Computed values

1. AlF2I surface species on a NiAl(100) slab with aluminum termination: rev-vdW-DF2 ΔE_ZPE,ads 0.01 eV, q_Bader(ads) -1.34 e, work function change upon adsorption at one adsorbate per 1.0 nm² 0.60 eV, highest-frequency harmonic mode of the adsorbate 804 1/cm
2. F/AlN(0001) at θ = 0.75 F per surface Al, Zr atom (bonded to 4 Cl, and to 2 F of the surface) of intact adsorbed ZrCl4, adsorbed at an areal density of 1.00/nm²: PBEsol ΔSCF on r2SCAN+rVV10 geometries (remark: its lab check passed, but had no case like this; the slab has an unscreened polarization field; the slab's own field lowers the top's lines by roughly 0.55 eV against the substrate's; its calibration, in a metal, may not carry over; a bond of the surface opens; less sure for a transition metal in a compound) binding energy E_b of the zirconium 3d5/2 level with respect to the vacuum level of the surface without adsorbates (calibrated to one measured line) 188.75 eV
3. In at the coincidence-site-lattice interface Ru(0001)/β-Si3N4(0001), substituting at the most open Ru lattice site, areal density one solute per 1.58 nm², 25:3 cell matching, rotation angle 30°, Si3N4 in-plane strains of 2.6% and 2.6%: r2SCAN (remark: not checked against measurements; an idealized interface, with no sites tried inside the Si3N4) E_seg vs. substitutional solute in bulk Ru (E_seg < 0: segregation favored) -1.43 eV
4. clean Mo(110), band of the Si-C stretch of CH3 bonded to Si (one mode per cell) at the reacting site after the step SiMe3(NMe2) → SiMe3* + NMe2*, supercell cross-section 1.1 nm²: rev-vdW-DF2 (remark: the product may have lower forms) average interatomic distance in the bonds that stretch 1.909 Å
5. orthorhombic TiSi2 (titanium disilicide) (Cmcm), Pt dopant on a Ti site, chemical-potential range limited by precipitation of the pure elements or by vacancies forming spontaneously, without other compounds as competing phases: RPBE on r2SCAN geometries (remark: not checked against measurements) solution energy of Pt under Ti-rich conditions, relative to bulk Pt 2.20 eV, solution energy of Pt under Si-rich conditions, relative to bulk Pt 0.83 eV
6. W2N (I41/amd), Mg migration by the interstitial mechanism: r2SCAN Bader charge of Mg in the lowest-energy configuration 1.57 e, Mg magnetic moment in the lowest-energy configuration 0 μB, defect-induced volume change upon relaxation, lowest-energy state 19.7 Å³, shortest Mg-N distance in the lowest-energy state 2.17 Å, shortest Mg-W distance in the lowest-energy state 2.25 Å
7. m-zirconium dioxide, Si dopant on a Zr site complexed with a Si dopant on a Zr site, charge +1, spin 1/2, about C1 symmetry, nucleus: Si with 6 O at 1.77 to 1.90 Å, part of the defect, 5.01 Å from the atom with the most spin: HSE06 integrated spin magnetization in the atom's Voronoi volume 0.000 electrons
8. Si3Ge (P-4m2) with a substitutional Tl concentration of 3.8×10²⁰/cm³ (3.12% of Ge lattice sites), ordered-alloy model without spin-orbit coupling, periodic arrangement of neutral dopant atoms, undoped bulk r2SCAN cell dimensions: TASK on r2SCAN geometries (remark: not checked against measurements) ε_v − ε_F for the undoped host with a jellium background at matched hole concentration 0.209 eV
9. fluorinated monoclinic HfO2(-111) surface (18.3 F/nm²), surface Hf atom (bonded to 3 O and 4 F, and to O of the adsorbate; 2.1 Å below the adsorbate-free surface's top heavy atom) beside intact adsorbed EtCOOH, adsorbed at an areal density of 0.76/nm²: r2SCAN ΔSCF on r2SCAN+rVV10 geometries (remark: its lab check passed, but had no case like this; the surface is metastable, as it has a lower form; its calibration, in a metal, may not carry over; a bond of the surface opens; less sure for a transition metal in a compound) binding energy E_b of the hafnium 4f7/2 level with respect to the vacuum level of the surface without adsorbates (calibrated to one measured line) 24.87 eV
10. hydroxylated wz-ZnO(0001) (5.6 μ-OH nm⁻²), surface Zn atom (bonded to 5 O; 1.1 Å below the adsorbate-free surface's top heavy atom; one of 2 alike) beside intact adsorbed SiMe3(NMe2), adsorbed at an areal density of 0.92/nm²: r2SCAN on r2SCAN+rVV10 geometries (remark: the slab has an unscreened polarization field; a bond of the surface opens) ground-state QTAIM charge of Zn 1.36 e, final-state Bader charge of Zn, including the core-hole charge 1.94 e, range of initial-state Zn 2p3/2 core-level shifts among like atoms (max − min) 0.09 eV
11. tetragonal HfSiO4 (hafnium orthosilicate) (I4_1/amd), La dopant on a Hf site, total magnetization (μB): 1 for q = 0, 0 for q = -1: HSE06 (remark: such values missed their lab check) ΔE_rel at q = 0, initial geometry q = -1 0.63 eV, Huang–Rhys factor for lattice relaxation after the charge-state change -1 → 0, evaluated in charge state 0 16, effective phonon energy ħΩ in charge state 0, along the 0/-1 configuration coordinate 26 meV, effective phonon energy ħΩ in charge state -1, along the 0/-1 configuration coordinate 30 meV
12. the reaction CCCHCO* → CHCC* + CO* on Ir(100): r2SCAN+rVV10//rev-vdW-DF2 (remark: the same calculation in rev-vdW-DF2 missed its lab check) activation energy from the adsorbed reactant 0.85 eV
13. aqueous cleavage of the Si-O bond of Si(OH)3-OB(OH)2 (a cluster model of borosilicate glass) by HF with HCl, 1 M pre-complexed etchant, +3 explicit H2O, associative route: ωB97M-V/C-PCM//B3LYP-D4 (remark: this method missed its lab check) free energy of the pre-reaction complex with respect to the isolated reactants at 25 °C 18.1 kJ/mol, first transition-state free energy with respect to infinitely separated reactants (silicon–fluorine bond formation and hydrogen transfer, 25 °C) 58.3 kJ/mol, Gibbs free energy of the first intermediate (adduct) relative to the separated reactants at 25 °C 26.3 kJ/mol, ΔG(separated reactants → TS2) at 25 °C (H transfer) 35.4 kJ/mol, free energy of intermediate 2 (an adduct) with respect to the isolated reactants at 25 °C 26.0 kJ/mol, Gibbs free energy of TS3 (Si-O bond cleavage) relative to the separated reactants at 25 °C 27.1 kJ/mol
14. a-In-Zn-O (cation ratio In:Zn = 2:1), O atom (of a hydroxyl; neighbours In at 2.21 Å (which has 6 O), In at 2.27 Å (5 O); H at 0.970 Å; 0.97 Å from the defect) at interstitial H (charge -1; as a hydroxyl; nearest metals Zn at 2.3 Å, In at 2.5 Å, In at 2.7 Å, In at 2.8 Å and In at 2.9 Å): HSE06 on r2SCAN geometries (remark: such values missed their lab check; a learned potential made the glass; it may ionize in a larger cell; metals trap two of the electrons, and in HSE06 such forms are almost never as stable as charge +1) ¹⁷O quadrupolar coupling constant C_Q -6.07 MHz, EFG asymmetry parameter η 0.69
15. a-Ga-Zn-O (cation ratio Ga:Zn = 1:1), O atom (bonded to 1 Ga and 2 Zn; 3.86 Å from the defect) at an O vacancy holding two H (charge +2; as one H on metal and a hydroxyl; the missing O was bonded to 2 Ga and 1 Zn; nearest metals Zn at 1.7 Å, Ga at 1.8 Å, Ga at 3.0 Å, Ga at 3.1 Å and Ga at 3.6 Å): r2SCAN (remark: such values missed their lab check; a learned potential made the glass; includes a lasting rearrangement of the glass) ¹⁷O quadrupolar coupling constant C_Q 5.27 MHz, EFG asymmetry parameter η 0.60
16. cubic Ta (tantalum metal) (Im-3m), Al on Ta's site at the 1/2⟨111⟩ 71° mixed dislocation, slip vector 1/2⟨111⟩ on (110), line sense along ⟨111⟩, one defect per 8.5 Å of dislocation length: RPBE on PBEsol geometries (remark: the same calculation in r2SCAN missed its lab check) E_b to the dislocation, positive if attractive 0.58 eV
17. amorphous multicomponent oxide with In, Ga and Zn cations in a mole ratio of 2:1:2, Zn atom (bonded to 4 O; 3.76 Å from the defect) at interstitial H (charge +1; as a hydroxyl; nearest metals Zn at 2.5 Å, Ga at 2.5 Å, Zn at 2.5 Å, In at 2.7 Å and In at 2.7 Å): r2SCAN (remark: not checked against measurements; a learned potential made the glass; includes a lasting rearrangement of the glass; without the cell's charged background, about 0.2 eV higher per unit of positive charge; with the core hole its sign may differ) Zn 1s BE shift (initial state only) vs. mean Zn BE of the defect-free film 0.02 eV, initial-state ΔBE(Zn 1s) vs. the same atom without the defect -0.10 eV
18. bare θ-TaN(0001), ending in Ta, C atom (in C4H12NSi; bonded to 3 H and Si, and to Ta of the surface) of reacted SiMe3(NMe2) (split into C4H12NSi (on Ta), CH2 (on Ta) and H (on Ta)), adsorbed at an areal density of 1.12/nm²: r2SCAN+rVV10 (remark: the surface is metastable, as it has a lower form; other products may be lower) minimum bond distance r_min(C–H) 1.09 Å, length of the longest carbon–hydrogen bond 1.13 Å, C–Si bond length 1.91 Å, C–Ta bond length to the surface 2.66 Å, height relative to the topmost heavy atom of the surface before adsorption 2.7 Å
19. (101)-oriented α-cristobalite SiO2 with a single-silanol surface concentration of 4.9 × 10¹⁴ cm⁻², surface O atom (bonded to H and Si, and to Ni of the adsorbate; donating an H bond to O; 0.1 Å below the adsorbate-free surface's top heavy atom) beside the adsorbed product of the step O-Ni(acac)* + N2H4 → O-Ni(NHNH2)* + Hacac (earlier: Ni(acac)2 binds at O-H and loses acac as Hacac), adsorbed at an areal density of 0.61/nm²: HSE06 ΔSCF on r2SCAN+rVV10 geometries (remark: its lab check passed, but had no case like this; the product may have lower forms) binding energy E_b of the oxygen 1s level with respect to the vacuum level of the surface without adsorbates (calibrated to one measured line) 539.54 eV, O 1s chemical shift referenced to the substrate's own O 1s line 1.58 eV
20. bare ZrN(100) surface, ordered monolayer of the amine C8H19N (R-NH2 → RNH2*, R = octyl), 3.18 molecules/nm², 1 per cell: optB88-vdW on rev-vdW-DF2 geometries (remark: not checked against measurements) ΔE_rxn per molecule (vs uncoated surface + gas, negative if favourable) -1.89 eV
21. SiCl4* → SiCl3* + Cl* on NiSi2(111), Si-terminated, 1.7 PF3 nm⁻² precoverage, cell cross-section 1.15 nm^2: RPBE//rev-vdW-DF2 (remark: any barrier to entering the layer is left out; only an estimate, as no saddle converged) transition-state level on the energy profile, with the gas-phase reactant as zero 1.11 eV
22. Mn diffusion along the Σ13 (431)[-111] symmetric tilt grain boundary in fcc Cu: r2SCAN (remark: this method missed its lab check) vacancy-mediated migration barrier of substitutional Mn on Cu sites along [-111], as an Mn–vacancy pair 1.39 eV, vacancy-mediated migration barrier of substitutional Mn on Cu sites along [2-57], as an Mn–vacancy pair 1.49 eV
23. the aqueous cleavage of the Si-O bond of Si(CH3)2(OH)-OSiH3 (a cluster model of a low-k organosilicate) by F⁻ with NH4⁺, 3 further explicit waters, etchant at 1 mol/L, its parts already together, associative path: PBE0-D3(BJ)/SMD//B3LYP-D4 (remark: this method missed its lab check) ΔG‡(25 °C, largest rise from reactants or any earlier minimum) 75.7 kJ/mol, log10 of the per-bond transition state theory rate in s⁻¹ at 25 °C with 1 M preformed etchant complex -0.5
24. gaseous Zr(NMe2), name: (dimethylamido)zirconium: binary-encounter-Bethe (BEB) theory on G0W0 levels//ωB97X-D3(BJ) (remark: not checked against measurements; a ground state's spin is unsure) electron-impact TICS at 8 eV 1.92 Å², electron-impact TICS at 10 eV 3.67 Å², electron-impact TICS at 12 eV 5.19 Å², electron-impact TICS at 15 eV 7.15 Å², electron-impact TICS at 20 eV 10.2 Å², electron-impact TICS at 30 eV 13.7 Å²
25. wurtzite ZnO with Na on 8.33% of the cation sites and In on 8.33% of the cation sites, stress-free, one quasi-random Zn40Na4In4O48 cell, uniform polarization reversal through the layered hexagonal structure: r2SCAN+rVV10 average displacement of the anions with respect to the cations 1.175 Å, average dynamical charge per anion along the switching path -2.01 e
26. C-on-Si substitution near the interface of a nitrided SiO2 layer on 4H-SiC(11-20), 0.9 Å into the 4H-SiC from interface 1, at a site bonded to 1 C + 2 N + 1 O: HSE06 (remark: one site in one model; this method missed its lab check; includes rebonding) vertical charge transition level (charge +1 to 0) above the valence-band maximum of 4H-SiC 1.80 eV, E(q = 0, geometry of q = +1) − E(q = 0, relaxed geometry) 1.79 eV, ΔQ between the relaxed geometries of charge states +1 and 0 3.0 amu^½ Å
27. interstitial C beneath the Ni-terminated (100) surface of δ-Ni2Si, lattice parameters ordered b < a < c, 1.9 atoms nm⁻² C, minimum-energy site 2.15–4.3 Å into the slab: RPBE on rescaled rev-vdW-DF2 geometries (remark: the same calculation in rev-vdW-DF2 missed its lab check on pure metals) E − E(C on surface) 1.27 eV
28. amorphous Ga2O3, O atom (of a hydroxyl; neighbours Ga at 1.99 Å (which has 5 O), Ga at 2.04 Å (5 O), Ga at 2.04 Å (5 O); H at 1.011 Å; 1.01 Å from the defect) at interstitial H (charge -1; as a hydroxyl; nearest metals Ga at 2.4 Å, Ga at 2.5 Å, Ga at 2.6 Å, Ga at 2.6 Å and Ga at 2.9 Å): r2SCAN (remark: such values missed their lab check; a learned potential made the glass; metals trap two of the electrons; includes a lasting rearrangement of the glass) ¹⁷O quadrupolar coupling constant C_Q -3.82 MHz, EFG asymmetry parameter η 0.63
29. zincblende ZnS(110) surface with one H2S adsorbed per surface Zn atom and 1/3 of the molecules dissociated to SH + H, band of the S-H stretch of weakly hydrogen-bonded SH2 bonded to Zn (the higher in wavenumber of 2 such; one mode per cell) at the reacting site before the step S-H* + MoO2Cl2 → S-MoO2Cl* + HCl, supercell cross-section 1.2 nm²: r2SCAN+rVV10 harmonic normal-mode frequency 2390 1/cm, harmonic frequency with H replaced by D 1717 1/cm
30. a-In-Zn-O (cation ratio In:Zn = 1:2), O atom (neighbours Zn at 1.93 Å (which has 3 O), Zn at 1.96 Å (4 O), Zn at 1.98 Å (4 O), In at 2.25 Å (6 O); 2.52 Å from the defect) at interstitial H (charge -1; as H on metal; nearest metals Zn at 1.9 Å, In at 1.9 Å, Zn at 1.9 Å, Zn at 3.2 Å and Zn at 3.2 Å): HSE06 on r2SCAN geometries (remark: such values missed their lab check; a learned potential made the glass; usually not the lowest form at this charge; includes a lasting rearrangement of the glass) ¹⁷O quadrupolar coupling constant C_Q -1.55 MHz, EFG asymmetry parameter η 0.34
31. aniline adsorbed on amorphous Si3N4 with 4.3 F and 4.3 NH per nm², coverage 0.86 per nm², intact: RPBE-D3//r2SCAN+rVV10 (remark: not checked against measurements; one small patch, and a learned potential made the glass; the surface is metastable, as it has a lower form) E_slab+ads − E_slab − E_ads,free -0.87 eV
32. polar o-phase ZrO2 (Pca21, No. 29) with anion-site fractions of 1.56% N and 1.56% H, fully relaxed Zr32O62NH supercell: LDA (remark: not checked against measurements) calculated E_g (counting any defect levels) 3.48 eV